Calculated properties

Within r²SCAN+rVV10, a Cl atom (in Cl4W; bonded to W; one of 3 alike) of the adsorbed product of the step WCl5 → WCl4* + Cl* on pristine platinum (111) substrate (coverage 0.94 per nm²) (remark: the program warned about the relaxation's electronic state; the product may have lower forms) is found to have a Cl-W bond distance of 2.28 angstrom and a Δz above the uppermost heavy atom of the adsorbate-free surface of 3.2 angstrom. A Ga atom (bonded to 4 O; 2.85 Å from the defect) at an O vacancy with one H 3.7 Å away (charge -1; as H on metal; the missing O was bonded to 1 In and 2 Ga; the metals nearest to the vacant site are In at 1.5 Å, In at 2.0 Å, In at 2.4 Å, In at 3.3 Å and Ga at 3.3 Å) in a-InGaO (In:Ga = 1:1) was studied in DFT-r2SCAN (remark: not checked against measurements; a learned potential made the glass; it may ionize in a larger cell; metals trap two of the electrons, and in HSE06 such forms are almost never as stable as charge +1; without the cell's charged background, about 0.2 eV higher per unit of positive charge; with the core hole its sign may differ), where its Ga 1s XPS binding energy shift (initial-state approximation) referenced to the mean of all Ga sites in the defect-free film equals 0.44 eV and its initial-state contribution to the Ga 1s binding energy shift, referenced to the same atom with no defect present equals 0.02 eV. A substitutional vanadium impurity at the zirconium site in monoclinic ZrO$_{2}$ in P2$_{1}$/c, No. 14 (charge 0, spin 1/2, about C1 symmetry) was studied in PBEsol on HSE06 geometries, where its total oxygen spin population equals 0.02 electrons, its total vanadium spin population equals 0.95 electrons and its total zirconium spin population equals 0.03 electrons. One impact of a neutral 25 eV H atom on single-layer WSe$_{2}$ (incident along the normal, aimed at a point 0.1 Å from the highest W atom, on a line that passes 1.84 Å from Se at the top and 1.87 Å from Se at the top, slab at 0 K, depths below the host's highest atom, negative above it) was studied in r²SCAN molecular dynamics (remark: one trajectory, not a mean), where its E$_{kin}$ of the projectile at 0.1 fs equals 25.07 eV, its E$_{kin}$ of the projectile at 1 fs equals 25.08 eV, its E$_{kin}$ of the projectile at 1.9 fs equals 24.92 eV, its E$_{kin}$ of the projectile at 2.9 fs equals 24.45 eV, its E$_{kin}$ of the projectile at 3.8 fs equals 24.47 eV and its E$_{kin}$ of the projectile at 4.7 fs equals 18.06 eV.